Simulation summary

At the ωB97M-V//PBE0-D3(BJ) level, the gas-phase reaction Mo(OiPr)4 → Mo(OiPr)3 + OiPr (remark: not checked against measurements; a ground state's spin is unsure) shows a bond dissociation energy at 298 K (as an enthalpy) of 322.5 kJ mol⁻¹, a reaction Gibbs free energy at 298 K and 1 bar of 264 kJ mol⁻¹, a reaction Gibbs free energy at 500 K and 1 bar of 221 kJ mol⁻¹ and a reaction Gibbs free energy at 700 K and 1 bar of 178 kJ mol⁻¹.